Calculated properties

trigonal CaMgTeSO₈ (space group P3m1) by PBEsol (remark: doubtful: the cell and its end members may not have kept one structure) → energy of mixing from CaMgS2O8 and CaMgTe2O8 in the P-3m1 structure 52.84 meV/atom